First-principles data

Within one-shot HSE06 on r²SCAN+rVV10 orbitals and geometries, a freestanding (011)-oriented Hf<sub>0.5</sub>Zr<sub>0.5</sub>O<sub>2</sub> thin film 12 cation layers thick, cut from the ferroelectric orthorhombic Pca2_1 phase (polar axis c, Hf and Zr in alternate planes, with 3 H2O taken up on each face and 1 × (H⁺ taken off on the positive face and H⁺ added on the negative face) per 37 Å² cell) (remark: not checked against measurements; the bare film is only metastable) is found to have an energy change from the bare film (per cell, taking up H2O, negative if favorable) of -9.015 eV.
Within r²SCAN+rVV10, a freestanding (010)-oriented HfO<sub>2</sub> thin film 4 cation layers thick, cut from the ferroelectric orthorhombic Pca2_1 phase (polar axis c, with 2 H2O taken up on each face per 26 Å² cell) (remark: this method missed its lab check; the bare film is only metastable) is found to have an energy change from the bare film (per H2O taken up, negative if favorable) of -2.017 eV.
Within one-shot HSE06 on r²SCAN+rVV10 orbitals and geometries, a free-standing (100) film of 6 cation layers cut from polar orthorhombic (Pca21) ZrO2 (polar axis c, with 2 HF taken up on each face per 26 Å² cell) (remark: not checked against measurements; the bare film is only metastable) is found to have an energy change from the bare film (per HF taken up, negative if favorable) of -1.738 eV.